Crystal, System, Theory, Remark, Mo 3d5/2 BE shift relative to gas-phase MoO2Cl2 (Mo bonded to 2 O and 2 Cl) [eV]
diamond(111):H with one H bonded to every top-layer C, "Mo atom (in ClMoO2; bonded to 2 O and Cl, and to C of the surface) of the adsorbed product of the step C-H* + MoO2Cl2 → C-MoO2Cl* + HCl, areal coverage of 1.14 per square nanometer", HSE06 ΔSCF on r2SCAN+rVV10 geometries, "not checked against measurements; the product may have lower forms; less sure, as electrons probably drifted into a level that the hole pulls down; less sure for a transition metal in a compound", -4.10